{"compound": "amorphous SiO2 bearing 2.1 O-bound trimethylsilyl (TMS) groups and 2.1 OH per square nanometer", "system": "band of the O-H stretch of weakly hydrogen-bonded OH bonded to Si (2 modes per cell), lateral cell size 1.5 nm²", "method": "r2SCAN+rVV10", "remark": "such values missed their lab check in r2SCAN+rVV10; one small patch, and a learned potential made the glass; rough for a hydrogen-bonded group", "anharmonic vibrational frequency in the Morse approximation [cm⁻¹]": 3532}
{"compound": "(0001) surface of β-Si3N4 bearing 6.0 OH and 6.0 NH per square nanometer", "system": "band of the N-H stretch of hydrogen-bonded NH bonded to two Si (9 modes per cell), lateral cell size 1.5 nm²", "method": "r2SCAN+rVV10", "remark": "such values missed their lab check in r2SCAN+rVV10; rough for a hydrogen-bonded group", "anharmonic vibrational frequency in the Morse approximation [cm⁻¹]": 3238}